Computed values

rev-vdW-DF2//r2SCAN+rVV10 gives MoCl5 adsorbed on a full inhibitor layer of CF3COOH (bound by CF3COOH + OH* → C2O2F3* + H2O; 3.4 per nm²) on amorphous SiO2 film surface with an areal OH density of 4.1/nm² (1.45 nm² supercell) (remark: not checked against measurements; one patch of a glass that a learned potential made; the slab has a lower form) an adsorption energy for molecular (undissociated) adsorption, negative if favorable of -0.48 eV.
r2SCAN+rVV10 gives tetrakis(dimethylamido)hafnium adsorbed on a full inhibitor layer of trimethoxy(propyl)silane (bound by Si(nPr)(OMe)3 → SiC6H15O3* + ½ H2; 1.9 per nm²) on clean (0001) surface of ruthenium (1.57 nm² supercell) (remark: not checked against measurements) an adsorption energy for molecular (undissociated) adsorption, negative if favorable of -0.79 eV.
ωB97M-V//r2SCAN+rVV10 gives (cyclopentadienyl)tris(dimethylamido)hafnium adsorbed on a full inhibitor layer of butanal (bound by butanal → C4H8O*; 0.9 per nm²) on amorphous Si3N4 with 4.3 NH2 and 4.3 NH per 100 Å² of surface (1.16 nm² supercell) (remark: not checked against measurements; one patch of a glass that a learned potential made; the slab has a lower form) an adsorption energy for molecular (undissociated) adsorption, negative if favorable of -1.37 eV.
rev-vdW-DF2//r2SCAN+rVV10 predicts that bis(ethylcyclopentadienyl)ruthenium adsorbed on a full inhibitor layer of ethanol (bound by EtOH → C2H5O* + ½ H2; 6.7 per nm²) on clean (110) surface of tungsten (1.48 nm² supercell) (remark: not checked against measurements) has an adsorption energy for molecular (undissociated) adsorption, negative if favorable of -0.57 eV.